crystal & symmetry & functional & result \\
\hline
Ca2Ir4Ga3Al & P-4m2, #115 & r2SCAN meta-GGA & occupation n_5d per Ir atom 8.3; DOS-weighted average of E − E_F over occupied Ir 5d states -2.45 eV; occupation n_4s per Ga atom 1.2; DOS-weighted average of E − E_F over occupied Ga 4s states -7.08 eV; occupation n_4p per Ga atom 2.3; DOS-weighted average of E − E_F over occupied Ga 4p states -3.39 eV \\
Na6CoSe4 & P6_3mc, #186 & r2SCAN meta-GGA & occupation n_3d per Co atom 7.5; band center ε_3d − E_VBM of occupied Co states -2.13 eV; occupation n_4p per Se atom 5.3; band center ε_4p − E_VBM of occupied Se states -1.75 eV \\
ZrPTe & Immm & r2SCAN meta-GGA & optical absorption per unit volume of a small spherical particle in water between 400 and 700 nm 9.0 μm²/μm³; optical absorption per unit volume of a small spherical particle in water between 700 and 1350 nm 4.2 μm²/μm³ \\
Rb5I4Br & Immm, #71 & r2SCAN meta-GGA & r2SCAN gap without SOC 4.51 eV \\
Na8GeO6 & P63cm & r2SCAN meta-GGA & volume per atom 14.2 Å3/atom \\
AuSn2S & R-3m, #166 & r2SCAN meta-GGA & real part ε_1 of the complex permittivity for 633 nm light -8.2; optical dielectric constant (imaginary part, 633 nm) 27 \\
MgRh2Zn & P4/mmm, #123 & r2SCAN meta-GGA & width of the hyperbolic frequency range 0.00 eV; average interband contribution to Im(ε) in the 800–2500 nm range 22 \\
K3Ca2MoO6 & C2/m, #12 & r²SCAN+U & volume per atom 14.8 Å3/atom \\
Mg7Pd2Zn & P3m1 & r2SCAN meta-GGA & L* (CIELAB colour) 91; CIELAB a* (+ red, − green) -4; CIE b* 5; C*_ab 6 \\
TiMnRh4Zn2 & P4/mmm, #123 & r2SCAN meta-GGA & calculated band gap 0.00 eV \\
In2SiSeS2 & P-1, #2 & r²SCAN+SOC & valence-band spin splitting 0.00 meV; spin-splitting parameter α of the valence band 0.00 eV Å; spin-orbit-induced spin splitting in the conduction band 0.00 meV; spin-splitting strength α in the conduction band 0.00 eV Å \\
Na2InVF8 & Cmmm, #65 & r²SCAN+U & hole mass along the a-axis 29 mₑ; hole eff. mass (b direction) 45 mₑ \\
Zr3Ni8Ga & R3m, #160 & r2SCAN meta-GGA & Zr 4d contribution to N(E_F) in states per eV per Zr atom 0.54; Ni 3d contribution to N(E_F) in states per eV per Ni atom 0.57; Ga 4s contribution to N(E_F) in states per eV per Ga atom 0.066; Ga 4p contribution to N(E_F) in states per eV per Ga atom 0.41 \\
TmSc2Cu & Pnma, #62 & r2SCAN meta-GGA & volume per atom 22.4 Å3/atom \\
Ni2MnCl6 & C2/m, #12 & r²SCAN+U+rVV10 & energy above the convex hull 9 meV atom⁻¹; crystal density 3.39 g/cm3 \\
C6H7IO3 & P2_1, #4 & r²SCAN+rVV10 & effective electron mass along c* 1.4 mₑ; effective electron mass in the a direction 7.2 mₑ; electron effective mass along the b axis 9.0 mₑ \\
Ba2Ge5Si3O18 & P-6 & HSE06 hybrid DFT & calculated direct gap E_g^dir 5.53 eV; calculated fundamental gap including spin–orbit effects 5.34 eV \\
YRhIrIn & F-43m, #216 & r2SCAN meta-GGA & ħω_p 3.06 eV; root-mean-square Fermi velocity 4.92 ×10⁵ m/s; resistivity–mean free path product (ρλ) 30.7 ×10⁻¹⁶ Ω m² \\
Mg5In2Ga5 & C2/m & r2SCAN meta-GGA & density of states at the Fermi energy 0.34 per eV per atom \\
FeV(PO4)2 & P1, #1 & r²SCAN+U & energy above the convex hull 41 meV atom⁻¹; crystal density 3.46 g/cm3 \\
BiAuO3 & Pnma, #62 & r²SCAN+rVV10 & incompressibility 67 GPa \\
Hf3B2Bi & P6_3/mmc, #194 & r2SCAN meta-GGA & zz component of the B electric-field-gradient tensor in its principal axis system 0.10 ×10²¹ V/m²; quadrupole asymmetry parameter for boron 0.00; magnitude of the B quadrupole coupling constant 0.101 MHz; frequency of the uppermost B NQR line 0.050 MHz; zz component of the Bi electric-field-gradient tensor in its principal axis system -66.5 ×10²¹ V/m²; quadrupole asymmetry parameter for bismuth 0.00 \\
Zr2Nb3Ga4 & P21/c & r2SCAN meta-GGA & occupation n_4d per Zr atom 3.0; DOS-weighted average of E − E_F over occupied Zr 4d states -1.55 eV; occupation n_4d per Nb atom 4.3; DOS-weighted average of E − E_F over occupied Nb 4d states -1.69 eV; occupation n_4s per Ga atom 1.0; DOS-weighted average of E − E_F over occupied Ga 4s states -6.63 eV \\
CdZrCl6 & P-31m, #162 & r²SCAN+rVV10 shifted to the HSE06 gap & ordinary index n_o at 589 nm (E ⊥ c) 1.88; n (E ∥ c, λ = 589 nm) 1.97 \\
VFe3Ni4 & I4/mmm, #139 & r2SCAN meta-GGA & density of states at the Fermi energy 0.51 per eV per atom \\
NiIrCuGa & Pmmm, #47 & r2SCAN meta-GGA & imaginary part of the interband dielectric function at 0.5 eV 99; imaginary part of the interband dielectric function at 0.75 eV 47; imaginary part of the interband dielectric function at 1 eV 32; imaginary part of the interband dielectric function at 1.25 eV 23; imaginary part of the interband dielectric function at 1.5 eV 23; imaginary part of the interband dielectric function at 2 eV 18 \\
LuB12H12 & C2/c, #15 & r2SCAN meta-GGA & electron effective mass along the b axis 1.2 mₑ; conduction-band effective mass 10° off the bc-plane normal 1.2 mₑ; electron effective mass m_e* at 10° from c 2.2 mₑ \\
CuScS2 & P2/m, #10 & r2SCAN meta-GGA & stiffness coefficient c44 49.9 GPa; stiffness coefficient c55 35.5 GPa; stiffness coefficient c66 31.3 GPa; stiffness coefficient c15 11.5 GPa; stiffness coefficient c25 15.2 GPa; stiffness coefficient c35 1.4 GPa \\
CrAu3 & I4/mmm, #139 & r2SCAN meta-GGA & occupation n_3d per Cr atom 5.0; DOS-weighted average of E − E_F over occupied Cr 3d states -1.60 eV; occupation n_5d per Au atom 9.7; DOS-weighted average of E − E_F over occupied Au 5d states -4.71 eV \\
Li2NiMn2TiO8 & C2/m, #12 & r2SCAN meta-GGA & average spin moment per Ni atom including induced moments 1.93 Bohr magnetons; average spin moment per Mn atom including induced moments 2.96 Bohr magnetons \\
C11H11NO5Zn & P2_1, #4 & r²SCAN+rVV10 & in-plane electron effective mass 14 mₑ; conduction-band density-of-states effective mass 16 mₑ; conduction-band effective DOS at 300 K 1.5e+21 cm^-3; splitting between the lowest and second-lowest conduction bands 0.00 eV; effective mass of holes 10 mₑ; in-plane effective mass of holes 7.8 mₑ \\
(NH4)2ReBr6 & Fm-3m, #225 & r²SCAN+rVV10 & crystal density 4.23 g/cm3 \\